CaLaAuZn (F-43m), Cu substituting for Au, 1 in 8 by r2SCAN -> N(E) within ~0.4 eV of EF 0.653 states/eV per atom
IrPtTe6 (R-3, No. 148), (10-10) surface, t_film = 9.4 Å by r2SCAN -> mean nearest-neighbour (NN) spacing 2.610 Å, z_max − z_min of the slab's atomic positions 9.267 Å, smallest interatomic separation 2.472 Å
AgSnInSe3 (Cmcm, No. 63), (010) surface, t_film = 13.4 Å by PBEsol -> electron affinity 4.22 eV
Ti7MoC4 (R3m, No. 160), v_C^0 defect (next to 6 Ti), cell size N_atoms = 24 by PBEsol -> N(E) within ~0.4 eV of EF 0.795 states/eV per atom
Ag2ZnAsSe4 (I-4, No. 82) by PET-MAD-S 1.6 (machine-learned potential) -> volume 25.7 A^3/atom
monoclinic K₃NaCu₂P₂ (Pm), Rb at the K position (site 2 of 3), site fraction 1/12 by PBEsol -> substitution energy 0.20 eV
CoPtNi2 (P4mm, No. 99), (110) surface, t_film = 7.4 Å by r2SCAN -> work function φ 4.98 eV
Sc4SiTe3 (I4/mmm, No. 139) by LDA -> N(E) within ~0.4 eV of EF 0.488 states/eV per atom
bct Sn (I4/mmm), (001) surface, 11.8 Å film by optB86b-vdW -> work function φ 4.28 eV; vs observed: Sn (γ, hexagonal): work function 4.28 eV (above about 200 C transition, photoelectric)
ordered Ge0.875Si0.125 (Pm, No. 6), v_Si^0 defect, cell size N_atoms = 32 by HSE06 (remark: doubtful) -> net spin magnetic moment per cell 0.250 μB, maximum atom-resolved spin moment 0.099 μB
ScAgP2Se6 (P-31c, No. 163) by HISS -> calculated minimum direct energy gap 3.001 eV
Sc4Pt3Ga (R-3m, No. 166) by PBEsol -> softest optical mode frequency at q = 0 (negative if unstable) 14.25 cm⁻¹
BeCd3SeTe3 (Cm, No. 8) by HSE06 -> calculated bandgap 1.65 eV
Mg3Zn3S5Se (Cm, No. 8), (010) surface, t_film = 11.8 Å by mTASK -> calculated bandgap 4.78 eV
HfTi5C3 (C2/m, No. 12), v_Ti^0 defect (site 3 of 4), cell size N_atoms = 36 by r2SCAN -> N(E) within ~0.4 eV of EF 0.648 states/eV per atom
TlAsTe2 (R3m, No. 160) by r2SCAN+rVV10 -> volume 30.4 A^3/atom